the gas-phase dissociative ionization e⁻ + CoOI → CoI⁺ + O + 2 e⁻ by ωB97M-V//ωB97X-D3(BJ) (remark: not checked against measurements; unsure, as CCSD(T) disagrees) -> thermodynamic threshold (T = 0 K) 12.15 eV
HCl on Si-terminated h-MoSi₂(10-11) by detailed balance with unit sticking on optB88-vdW//rev-vdW-DF2 (remark: the same calculation in rev-vdW-DF2 missed its lab check on binding energies; some starts fell apart, so it may be short-lived) -> desorption rate constant at 200 °C, log10(k/s⁻¹) 11.2, desorption rate constant at 300 °C, log10(k/s⁻¹) 11.6, desorption rate constant at 400 °C, log10(k/s⁻¹) 11.9
rhenium (Re) in P6₃/mmc, no. 194, vacancy-mediated copper diffusion, substitutional on the Re site, paired with V_Re by RPBE on r²SCAN geometries (remark: the same calculation in r2SCAN missed its lab check on differences between solutes) -> E_a for diffusion, equilibrium c_v 4.70 eV, activation energy of diffusion at a fixed vacancy concentration 1.57 eV
*CH₃CCH₃ → *CH₃CCH₂ + *H on C54-TiSi₂(111) (Si-terminated) by r²SCAN+rVV10//rev-vdW-DF2 (remark: not checked against measurements) -> ΔE_rxn (species adsorbed separately) -0.31 eV
isolated neutral He–S atom pair, lowest potential curve found, separated-atom asymptote set to zero by scalar-relativistic Hartree-Fock (remark: not checked against measurements) -> potential energy of interaction with the atoms 0.25 Å apart 538.7 eV, potential energy of interaction with the atoms 0.3 Å apart 385.5 eV, potential energy of interaction with the atoms 0.35 Å apart 283.9 eV, potential energy of interaction with the atoms 0.4 Å apart 210.6 eV, potential energy of interaction with the atoms 0.45 Å apart 156.6 eV, potential energy of interaction with the atoms 0.5 Å apart 116.6 eV
amorphous 3:1:2 indium-gallium-zinc oxide, Zn atom (bonded to 4 O; 3.64 Å from the defect) at an O vacancy holding two H (charge 0; as two H on metals; the missing O was bonded to 4 In; nearest metals In at 1.9 Å, In at 2.2 Å, In at 2.4 Å, In at 2.4 Å and Ga at 3.4 Å) by DFT-r2SCAN (remark: such values missed their lab check; a learned potential made the glass) -> zinc-67 quadrupolar coupling C_Q 25.6 MHz, quadrupole asymmetry parameter η 0.70
self-trapped-hole peroxide state (q = +2) in low-density amorphous InGaZnO₄ (ρ = 5.53 g/cm³), averaged over VBM sites by DFT-HSE06 (remark: a learned potential made the glass; not checked against measurements, and a related check on crystals missed) -> E_c − ε(2+/0) 1.78 eV, ε(2+/0) − E_v 0.74 eV
amorphous In-Ga oxide (In:Ga = 1:2), O atom (bonded to 2 In and 1 Ga; 3.78 Å from the defect) at an O vacancy holding one H (charge +1; as H on metal; the missing O was bonded to 2 In and 1 Ga; nearest metals Ga at 1.9 Å, In at 2.2 Å, In at 2.4 Å, Ga at 3.0 Å and Ga at 3.4 Å) by DFT-r2SCAN (remark: such values missed their lab check; a learned potential made the glass) -> ¹⁷O QCC (C_Q) 4.28 MHz, quadrupole asymmetry parameter η 0.45
substitutional Al on the Mo site in freestanding 2H-MoSe₂ monolayer by DFT-HSE06 (remark: such sites, shapes and spins missed their lab check) -> total magnetic moment (spin only) in charge state -2 1 Bohr magnetons, shortest Al–Se interatomic distance at charge -2 2.48 Å, Bader partial charge on the Al atom, cell charge -2 2.26 e
gas-phase reaction e + HCOOH → O₂CH⁺ + H + 2e with rearrangement of the fragment ion, parent molecule: formic acid by PBE0-D3(BJ)//ωB97X-D3(BJ) -> thermodynamic threshold (T = 0 K) 12.19 eV
the gas-phase dissociative electron attachment e⁻ + BH2Br → BH2 + Br⁻ by ωB97M-V//ωB97X-D3(BJ) (remark: not checked against measurements) -> thermodynamic threshold (T = 0 K) 1.31 eV
α-cristobalite SiO₂(101) with 4.9 Q³ silanols/nm², surface O atom (bonded to Si, and to Mo of the adsorbate; 0.1 Å above the adsorbate-free surface's top heavy atom) beside the adsorbed product of the step O-H* + MoOCl4 → O-MoOCl3* + HCl, areal coverage of 0.61 per square nanometer by r²SCAN ΔSCF on r²SCAN+rVV10 geometries (remark: its lab check passed, but had no case like this; the product may have lower forms) -> E_B(O 1s) (adsorbate-free surface E_vac = 0, calibrated to one experimental line) 538.09 eV, O 1s core-level shift with respect to the substrate line 0.12 eV, initial-state O 1s chemical shift referenced to the substrate signal 1.37 eV, core-hole screening contribution to the O 1s BE shift relative to the substrate signal -1.25 eV
reaction IrH(PF3)4(g) + 5/2 [AlI3]2(g) + 13 H2(g) → IrAl(s) + 4 AlF3(g) + 4 PH3(g) + 15 HI(g) by ωB97M(2) with measured sublimation enthalpies and rev-vdW-DF2's formation energy of the solid (remark: the same calculation in ωB97M-V missed its lab check) -> change in enthalpy on reaction, ΔH, at 298 K 8.63 eV
O2 adsorbed on hydroxylated monoclinic ZrO2(-111), with 4.5 bridging OH per nm², coverage 0.75 per nm², intact by RPBE-D3//r²SCAN+rVV10 (remark: not checked against measurements) -> electronic adsorption energy ΔE_ads, exothermic negative -0.10 eV
Pt(PF₃)₄ adsorbed on the hydroxylated α-Al₂O₃ (0001) surface (15.3 bridging OH nm⁻²), associative (non-dissociative) adsorption at 0.73 nm⁻² by r²SCAN+rVV10 -> minimum nonbonded F(ads)···H(surf) distance 2.36 Å
gaseous GeMe2F2, name: difluorodimethylgermane by CCSD(T)//ωB97X-D3(BJ) (remark: not checked against measurements) -> vertical IE 11.48 eV, AIE 10.63 eV
ZrO₂ in the tetragonal P42/nmc structure with Nd replacing 6.25% of the cations, charge-balanced by vacancies on 1.56% of the O sites, coherent with the (001) plane of the polar phase at +2% biaxial strain, in its own most stable orientation, one SQS supercell (Zr₃₀Nd₂O₆₃) by r²SCAN+rVV10 (remark: the tetragonal cell is distorted, and is tetragonal only on average) -> mean q_B(Nd) 2.23 e, mean q_B(Zr) 2.68 e, mean q_B(O) -1.35 e
Mo(110) with its terrace covered by 3.6 Cl per nm², etch step *MoCl + *Cl → MoCl2(g) (the Mo is an adatom, and takes Cl from the terrace), 1.12 nm² supercell by r²SCAN+rVV10 (remark: the open-shell product is less sure) -> ZPE correction to the reaction energy toward the non-interacting products -0.05 eV
monoclinic hafnium(IV) oxide in P2₁/c, no. 14, Te_O center, O site with Hf coordination number 4 and average bond distance 2.20 Å, supercell moment 1 μB for charge +5, 0 μB for charge +4, metastable atomic arrangement for charge +4 by DFT-HSE06 (remark: it has rearranged away from the named sites; one charge is never the lowest (negative U); an unsure charge correction) -> ε(5+/4+) − E_v 1.15 eV, E_c − ε(5+/4+) 4.57 eV
first transition state in the aqueous cleavage of the Sn-O bond of Sn(OH)3-OSn(OH)2CH3 (a cluster model of a tin-oxo resist) by HF, 3 further explicit waters, etchant at 1 mol/L, a path on which the metal first binds the new group; at this point: Sn-F forms by ωB97M-V/SMD//B3LYP-D4 -> Wiberg bond index (WBI) for the Sn-O bond to the departing group 0.70, IAO-derived charge of the tin center 1.97 e, net atomic charge of the leaving O from IAO population analysis -1.03 e, Wiberg bond index of the forming Sn–F bond 0.07
gas-phase reaction Al(C2H5)2I → Al(C2H5)I + C2H5 by rev-vdW-DF2//PBE0-D3(BJ) (remark: not checked against measurements) -> ΔH_rxn at 298 K 292.1 kJ mol⁻¹
the gas-phase dissociative ionization e⁻ + guan → (CH3)2NC(N)NCH(CH3)2 + iPr⁺ + 2 e⁻, parent molecule: the neutral radical of the N,N'-diisopropyl-2-dimethylamidoguanidinato ligand by r²SCAN-D4//ωB97X-D3(BJ) (remark: not checked against measurements) -> thermodynamic threshold (T = 0 K) 10.16 eV
P on Si's site near the interface of HfO2/SiO2 on Si0.75Ge0.25(001) strained to Si, 3.1 Å into the Si0.75Ge0.25 from interface 1, the upper (001) face of Si0.75Ge0.25 against SiO2 by DFT-r2SCAN (remark: one site in one model; shallow levels aren't counted) -> charge state stable throughout the band gap of Si₀.₇₅Ge₀.₂₅ 1 e
the gas-phase dissociative ionization e⁻ + Mo(MeCp)(CO)(NO) → Mo(MeCp)(NO) + CO⁺ + 2 e⁻ by ωB97M-V//ωB97X-D3(BJ) (remark: not checked against measurements; the double hybrid and the other functionals disagree; a ground state's spin is unsure) -> thermodynamic threshold (T = 0 K) 16.15 eV